Simulation summary

Q: What does HSE06 give for SiGe [Iba2, no. 45]?
A: The E_f is 0.19 eV atom⁻¹.

Task: estimate the PET-OMat-S+D3(BJ) (machine-learned potential) result for Rb2TiCl4Br2 [I4/mmm, no. 139] ((001) biaxial strain, ε = +0.8%).
Answer: softest optical mode frequency at q = 0 (negative if unstable) 24.82 cm⁻¹